Within ωB97M-V//r²SCAN+rVV10, the reaction O-H* + Hf(MeCp)2Me2 → O-Hf(MeCp)2Me* + CH4 (Hf(MeCp)2Me2 = dimethylbis(methylcyclopentadienyl)hafnium) at a full inhibitor layer of acetic acid (bound by AcOH + OH* → C2H3O2* + H2O; 3.4 per nm²) on amorphous SiO2 with 4.1 OH per nm² (1.45 nm² cell) (remark: not checked against measurements; one patch of a glass that a learned potential made; the slab has a lower form) is found to have a transition-state energy relative to the separated reactants of 0.77 eV, a reaction barrier from the adsorbed state of 1.76 eV, an inhibitor-induced shift in transition-state energy (inhibited minus uninhibited surface, each at its best site) of 1.23 eV and an overall reaction energy, separated reactants to separated products of -1.21 eV.